Sr₂FeSnO₆ (space group #87)
functional: r²SCAN+U
density: 5.96 g/cm³
energy above competing phases: 52 meV/atom
states at Fermi level: 0.02 per eV per atom

tellurium chloride pentafluoride (space group #31)
functional: r²SCAN+D4
formation energy: -1.92 eV/atom

K₂CaNiF₆ (space group #225)
functional: r2SCAN meta-GGA
volume: 14.8 Å³/atom

magnesium hafnate (space group #161)
functional: HSE06 hybrid DFT
net magnetic moment: 0.00 μB/atom

Cu₄NbS₄Cl (space group #5)
functional: r²SCAN+rVV10
volume: 19.6 Å³/atom

(PH₂Cl)(PCl₃)(POCl₃)·H₂O (space group #1)
functional: r²SCAN+D4
formation energy: -0.86 eV/atom

LaSiTe₃ (space group #14)
functional: HSE06 hybrid DFT
theoretical band gap: 2.03 eV

KCoCl₄ (space group #15)
functional: r²SCAN+rVV10
theoretical least direct gap: 1.77 eV